Simulation summary

At the r²SCAN level, an H atom (neighbours Ga at 1.58 Å (which has 4 O); nearest O at 2.61 and 2.63 Å) at an O vacancy holding one H (charge +1; as H on metal; the missing O was bonded to 1 In and 2 Ga; nearest metals Ga at 1.9 Å, Ga at 2.2 Å, In at 2.8 Å, In at 3.4 Å and In at 3.5 Å) in amorphous In-Ga-Zn oxide (In:Ga:Zn = 3:1:1) (remark: such values missed their lab check, which had only other elements; a learned potential made the glass) shows a ²H quadrupole coupling C_Q (eQV_zz/h) of 0.071 MHz and an EFG asymmetry parameter η of 0.17. At the r²SCAN level, Ti diffusion along the coincidence interface of Ir(111) with Ti-terminated TiN(111) (16:13 lattice match, 13.9° rotation, strains of 0.8% and 0.8% in TiN) (remark: this method missed its lab check; an idealized interface; metastable, as the host can rebuild around the defect) shows a relative energy of the substitutional Ti–vacancy pair on Ir sites, referenced to the most stable Ti state there of 1.19 eV. At the r²SCAN+rVV10 level, a loss peak (mostly the O-H stretch of hydrogen-bonded OH bonded to Si; the higher in wavenumber of 2 such) in the infrared difference spectrum (after less before, reacting groups only, field normal to the surface, 20 cm-1 line width) of the step Hf-O-H* + SiH(NMe2)3 → Hf-O-SiH(NMe2)2* + HNMe2 (earlier: HfCl4 binds at O-H and loses Cl as HCl, then H2O replaces the grafted group's Cl with OH, releasing HCl (three times)) on hydroxylated (101) face of α-cristobalite SiO2 with 4.9 OH nm⁻² present as single silanols (supercell cross-section 1.6 nm²) (remark: such values missed their lab check in r2SCAN+rVV10; the product may have lower forms) shows a harmonic wavenumber of 3359 1/cm. According to DD-r²SCAN, the complex formed by a substitutional Si impurity at the Hf site and a substitutional Si impurity at the Hf site in monoclinic hafnia (spin magnetic moments of 1 and 0 μB in charge states -1 and -2, respectively) (remark: one charge is never the lowest (negative U); such values missed their lab check) has a vertical optical ionization energy, electron to the conduction band, initial charge state -2 of 2.54 eV. At the r²SCAN level, an O atom (bonded to 1 In, 1 Ga and 1 Zn; 2.88 Å from the defect) at interstitial H (charge +1; as a hydroxyl; nearest metals Ga at 2.5 Å, In at 2.7 Å, Zn at 2.8 Å, Ga at 3.1 Å and In at 3.1 Å) in amorphous In-Ga-Zn-O (In:Ga:Zn = 3:2:1) (remark: such values missed their lab check; a learned potential made the glass; includes a lasting rearrangement of the glass) shows a ¹⁷O quadrupolar coupling constant C_Q of 4.49 MHz and an EFG asymmetry parameter η of 0.80. According to r²SCAN, the W-C pair (W on Ru's site and interstitial C) in Ru [P63/mmc] (96-site supercell, 4.54 Å apart, sharing 1 host neighbour, C beside 6 Ru) has a change in relaxation volume upon pair formation of 0.0 Å^3, a maximum host-atom displacement of 0.12 Å, a Bader charge on W of 0.88 e, a d_min(W-Ru) of 2.60 Å, a W off-site displacement of 0.04 Å and a Bader charge on C of -0.84 e. According to r²SCAN+rVV10, an unsupported 8-cation-layer (011) slab cleaved from ferroelectric o-ZrO2 (Pca21) (polar c axis, 1 O replaced by N on the positive surface and 1 by F on the negative surface per 38 Å² cell) (remark: not checked against measurements) has a projection of the mid-slab polar displacement onto its bulk direction, normalized by the bulk magnitude of 102 % and a magnitude of the in-plane cation off-centering relative to the anions at the slab center of 0.207 Å. According to optB88-vdW//rev-vdW-DF2, SiHCl2 adsorbed on Si-terminated Mo3Si(110) precovered with 8.9 Si per nm² (1.35 nm² cell) (remark: the same calculation in rev-vdW-DF2 missed its lab check on clean surfaces) has a formation energy w.r.t. HCl(g) + SiH4(g) + H2(g) of -2.57 eV and a change in adsorbate binding energy from the clean surface (positive = weakened, negative = strengthened) of 0.27 eV. According to PBEsol on HSE06 geometries, the complex formed by a substitutional Mg impurity at the Hf site and a substitutional Ta impurity at the Hf site in ordered Hf0.5Zr0.5O2 [Pc] (polar orthorhombic phase, Hf and Zr in alternate (001) planes, charge 0, spin 1/2, about C1 symmetry, nucleus: O with 1 Mg at 2.10 Å, 1 Hf at 2.27 Å and 1 Zr at 2.28 Å, with the most spin) has an isotropic ¹⁷O HFCC of -26.7 MHz, an anisotropic ¹⁷O hyperfine coupling constant b (A∥ = a + 2b) of -94.8 MHz, a ¹⁷O quadrupolar coupling constant C_Q of -10.2 MHz and a spin-up minus spin-down electron count in the atom's Voronoi cell of 0.648 electrons. According to r²SCAN on HSE06 geometries, a substitutional Mo impurity at the Ge site in rutile germania [P42/mnm] (charge 0, spin 1, about D2h symmetry, nucleus: Ge with 6 O at 1.86 to 1.92 Å, 2.92 Å from the atom with the most spin, mean of 2 alike) (remark: the isotropic part lacks core polarization) has a ⁷³Ge isotropic HF parameter a of -24.3 MHz and a uniaxial part (A∥ − A_iso)/2 of the Ge-73 hyperfine tensor of -0.26 MHz. According to optB88-vdW//rev-vdW-DF2, HCOOH(ads) → HCOO(ads) + H(ads) on Mo(110) at a C6H6 precoverage of 1.7 nm⁻² (cell cross-section 1.75 nm^2) (remark: not checked against measurements) has a ΔE_r (each adsorbed species calculated separately) of -1.16 eV. According to G₀W₀@r²SCAN + r²SCAN relaxation energies, a substitutional Re impurity at the Al site in ordered In0.125Al0.875N [Cm] (ordered compound, not a random alloy, Wyckoff site 4b, 4 × N at d_avg = 1.90 Å) (remark: spin-orbit coupling matters here, and is left out; less sure for a partly filled d or f shell; the host's gap may be too narrow; not converged with the cell's size; not checked against measurements) has a (1+/0) CTL above the VBM of 3.45 eV.